At the r2SCAN meta-GGA level, lanthanum orthoniobate (LaNbO4) (space group P2/c, no. 13) shows a density of 5.949 g/cm³, a mean distance to the nearest neighbour of 1.995 Å, a lattice constant a of 5.296 Å, a lattice constant b of 5.705 Å, a lattice constant c of 5.494 Å and a β of the conventional cell of 95.77 °. As measured, LaNbO4 (monoclinic, C2/c) has a density of 5.906 g/cm³ (powder, X-ray density, XRD unit cell).
At the r²SCAN+D3(BJ) level, K4H2ClBr (space group P2/m, no. 10) (at 4 GPa) shows a volume of 23.1 Å³ per atom.
According to GGA-PBEsol, Hf4N (space group Pm-3m) (-1.5% uniaxial strain along [001]) (remark: without LO-TO splitting) has a highest zone-center phonon of 546 cm⁻¹.
According to r2SCAN meta-GGA, Hf3NbTa4Ge4 (space group Amm2) (remark: doubtful: the cell and its end members may not have kept one structure) has an energy of mixing from HfTaGe and NbTaGe in the I4/mmm structure of -11.93 meV/atom.
According to GGA-PBEsol, In2Al3P2As3 (space group R3m) has a formation energy of -0.34 eV per atom.
At the HSE06 hybrid DFT level, Ca2CdSO6 (space group R-3) shows a volume of 11.1 Å³ per atom.
According to GGA-PBEsol, Mg2Cd2Hg2TeS5 (space group C2, no. 5) (+1.5% uniaxial strain along [010]) has an energy relative to the unstrained cell of 0.421 meV/atom and a uniaxial stress, positive in tension of 0.359 GPa.
At the GGA-PBEsol level, ScCu4Cd (space group F-43m, no. 216) (-2.4% biaxial strain in the (110) plane) (remark: without LO-TO splitting) shows a highest zone-center phonon of 337 cm⁻¹.
According to HSE06 hybrid DFT, CaMgAsH (space group P4/nmm) has a calculated band gap of 1.41 eV.
According to GGA-PBEsol, Sc2P (space group P4/nmm, no. 129) (on the lattice of Sc2As) has a resistivity times mean free path, ρλ (along c) of 81.89 10⁻¹⁶ Ω m².
According to r2SCAN meta-GGA, ordered Hf0.5Zr0.5O2 (space group Pc, no. 7) has a mean distance from Hf to its 7 nearest neighbours of 2.149 Å and a mean distance from Zr to its 7 nearest neighbours of 2.165 Å.
At the r2SCAN meta-GGA level, B20 PtAl (space group P213) (+2.4% uniaxial strain along [111]) shows a density of states within about 0.2 eV of the Fermi level of 0.197 states/eV per atom, an energy relative to the unstrained cell of 5.398 meV/atom and a uniaxial stress, positive in tension of 4.863 GPa.
According to GGA-PBEsol, ZnBr3 (space group C2, no. 5) has a hole mass (harmonic mean over directions) of 1.892 m_e, a shear modulus (Hill average) of 3.98 GPa, a Young's modulus (Hill average) of 9.49 GPa, a Poisson's ratio (Hill average) of 0.192 and a longitudinal speed of sound in a polycrystal of 1.642 km/s.
According to r2SCAN meta-GGA, RbCuO (space group I4/mmm, no. 139) has a lowest optical phonon at the zone centre (negative if imaginary) of 49.04 cm⁻¹, a mean lattice thermal conductivity at 300 K of 1.933 W/(m K), a lattice thermal conductivity across the c axis at 300 K of 1.903 W/(m K), a lattice thermal conductivity along the c axis at 300 K of 1.993 W/(m K) and a mean lattice thermal conductivity at 300 K with a single isotope of each element of 1.939 W/(m K).
According to r²SCAN+rVV10, nickel(II) stannate (NiSnO3) (space group R-3, no. 148) has a largest spin moment on one atom of 1.695 μB.
At the TM level, ordered Hf0.5Zr1.5P (space group I4mm, no. 107) (on the lattice of HfTi3P2) shows a density of states within about 0.2 eV of the Fermi level of 0.472 states/eV per atom.